{"compound": "InGaSb2", "space_group": "Cmmm, no. 65", "method": "DFT-r2SCAN", "remark": "doubtful: it relaxed to a cell whose proportions differ from the given one's by over 8%", "density of states within about 0.2 eV of the Fermi level [states/eV per atom]": 0.477}
{"compound": "TaNb3S8", "space_group": "Imm2, no. 44", "method": "r²SCAN+D3(BJ)", "calculated band gap [eV]": 0.0}
{"compound": "MgHf4N5", "space_group": "I4/m, no. 87", "system": "ε = +1.5% along [001], all other strain components zero", "method": "DFT-r2SCAN", "density of states within about 0.2 eV of the Fermi level [states/eV per atom]": 0.204, "uniaxial stress, positive in tension [GPa]": 8.101}
{"compound": "ZrSnPt2Se8", "space_group": "C2/m, no. 12", "method": "r²SCAN+rVV10", "density [g/cm³]": 7.034, "mean distance to the nearest neighbour [Å]": 2.566, "lattice constant a [Å]": 12.04, "lattice constant b [Å]": 7.526, "lattice constant c [Å]": 14.12, "β of the conventional cell [°]": 114.6}
{"compound": "BeMgGe2P4", "space_group": "I-4", "method": "DFT-PBEsol", "remark": "doubtful", "mean electron mass [electron masses]": 0.41}
{"compound": "Ta3VC4", "space_group": "Pm-3m", "system": "-0.8% uniaxial strain along [001]", "method": "DFT-r2SCAN", "volume [Å³ per atom]": 11}
{"compound": "MnIrCoAl", "space_group": "P4/nmm, no. 129", "system": "+1.6% strain applied along the [001] axis", "method": "DFT-r2SCAN", "volume [Å³ per atom]": 13}
{"compound": "BaSi4O9", "space_group": "C2, no. 5", "method": "DFT-PBEsol", "mean electron mass [electron masses]": 0.58}